First-principles data

| Compound | System | Theory | Remark | Length of the Hf–H bond [Å] | Shortest Hf–C bond length [Å] | d<sub>max</sub>(Hf–C) [Å] | Vertical distance above the highest heavy atom of the adsorbate-free surface [Å] |
|---|---|---|---|---|---|---|---|
| O(2×2)/Ru(0001) surface with hcp-site O at 1/4 ML coverage | Hf atom (bonded to H and 12 C) of intact adsorbed HfCp2Me2, adsorbed at an areal density of 0.99/nm² | r2SCAN+rVV10 | at best metastable, as a reacted form is lower | 2.23 | 2.24 | 2.53 | 3.3 |